1. intermetallic FeCo<sub>2</sub>Ni<sub>9</sub> in #123, at 2 GPa: PBEsol+DMFT maximum dynamically screened moment of a d shell in the paramagnetic state 2.470 μB, largest unscreened (instantaneous) d-shell local moment 2.709 μB
2. intermetallic Mn<sub>3</sub>Pb in #221: PBEsol+DMFT (remark: not the ground state) maximum dynamically screened moment of a d shell in the paramagnetic state 3.703 μB, largest unscreened (instantaneous) d-shell local moment 3.812 μB
3. intermetallic PtFe<sub>4</sub>Ni<sub>3</sub> in #5, +1.5% uniaxial strain along [100]: PBEsol+DMFT maximum dynamically screened moment of a d shell in the paramagnetic state 2.219 μB, largest unscreened (instantaneous) d-shell local moment 2.588 μB
4. gamma''-iron mononitride: PBEsol+DMFT maximum dynamically screened moment of a d shell in the paramagnetic state 0.270 μB, largest unscreened (instantaneous) d-shell local moment 1.808 μB, m*/m<sub>band</sub> 1.393
5. cobalt platinum germanide Co<sub>6</sub>PtGe<sub>4</sub> in #156: PBEsol+DMFT maximum dynamically screened moment of a d shell in the paramagnetic state 0.903 μB, largest unscreened (instantaneous) d-shell local moment 1.622 μB, m*/m<sub>band</sub> 1.803
6. Ni3Au4 in I4/mmm, -2.4% uniaxial strain along [100]: PBEsol+DMFT maximum dynamically screened moment of a d shell in the paramagnetic state 0.397 μB, largest unscreened (instantaneous) d-shell local moment 1.021 μB, m*/m<sub>band</sub> 2.466
7. Fe5PdNi6 in Cmmm, -3% uniaxial strain along [100]: PBEsol+DMFT maximum dynamically screened moment of a d shell in the paramagnetic state 2.359 μB, largest unscreened (instantaneous) d-shell local moment 2.652 μB
8. CuSnZn2O4 in Imm2, at 8 GPa: PBEsol+DMFT (remark: doubtful: the run may have ended in a false, metastable or unconverged electronic or spin state) maximum dynamically screened moment of a d shell in the paramagnetic state 0.000 μB, largest unscreened (instantaneous) d-shell local moment 0.219 μB, m*/m<sub>band</sub> 1.000
9. titanium nickel telluride Ti<sub>3</sub>NiTe<sub>6</sub> in #148: PBEsol+DMFT maximum dynamically screened moment of a d shell in the paramagnetic state 0.226 μB, largest unscreened (instantaneous) d-shell local moment 1.609 μB, m*/m<sub>band</sub> 1.342
10. intermetallic Ti<sub>4</sub>Ru in #166: PBEsol+DMFT maximum dynamically screened moment of a d shell in the paramagnetic state 0.160 μB, largest unscreened (instantaneous) d-shell local moment 1.667 μB, m*/m<sub>band</sub> 1.183
11. yttrium ruthenium zinc carbide Y<sub>2</sub>RuZnC in #123: PBEsol+DMFT maximum dynamically screened moment of a d shell in the paramagnetic state 0.000 μB, largest unscreened (instantaneous) d-shell local moment 1.520 μB, m*/m<sub>band</sub> 1.046
12. B20 manganese monosilicide, -1% biaxial strain in the (110) plane: PBEsol+DMFT maximum dynamically screened moment of a d shell in the paramagnetic state 0.635 μB, largest unscreened (instantaneous) d-shell local moment 1.943 μB, m*/m<sub>band</sub> 1.776